First-principles data

At the r²SCAN level, an O vacancy near the interface of orthorhombic HfO₂(100) on amorphous Al₂O₃ (1.9 Å into the amorphous Al2O3 from interface 2, at a site bonded to 3 Al) (remark: one site in one model; a metastable level in HSE06; not converged with the cell's size; a lower structure may be missing; the same calculation in HSE06 missed its lab check) shows a transition level above valence band of orthorhombic HfO2 (+2/+1) of 3.53 eV.
At the HSE06 level, the oxygen-vacancy–chlorine complex near the interface of o-HfO₂(100) grown on a-SiO₂ (0.3 Å into the orthorhombic HfO2 from interface 1) (remark: one site in one model; a metastable level; includes a wider rearrangement of the stack; this method missed its lab check) shows a transition level above valence band of orthorhombic HfO2 (+2/+1) of 0.71 eV, a transition level above valence band of orthorhombic HfO2 (+1/0) of 5.20 eV and a transition level above valence band of orthorhombic HfO2 (0/-1) of 3.60 eV.